O-deficient orthorhombic Pca2_1 Hf₀.₇₅Zr₀.₂₅O₂ with uncompensated vacancies on 6.25% of the O sites, σ = 0, single SQS configuration, Hf₂₄Zr₈O₆₀ by hybrid DFT (HSE06) (remark: not checked against measurements) -> lattice constant a 5.241 Å, lattice constant b 5.038 Å, lattice constant c 5.041 Å
hexagonal hafnium iodide (HfI₃) (P6₃/mcm), r2SCAN-optimized geometry by r²SCAN + spin-orbit coupling + Boltzmann transport with a constant mean free path (remark: the same calculation in r2SCAN missed its lab check; without dispersion, so weakly bound layers or chains may lie too far apart; so anisotropic that a polycrystal's value can lie far from the mean) -> ordinary weak-field Hall coefficient at 295 K (negative if electron-like) (field along a) -22.2 ×10⁻¹⁰ m³/C, ordinary weak-field Hall coefficient at 295 K (negative if electron-like) (field along c) -259 ×10⁻¹⁰ m³/C, ordinary weak-field Hall coefficient at 295 K (negative if electron-like) (averaged over directions) -101 ×10⁻¹⁰ m³/C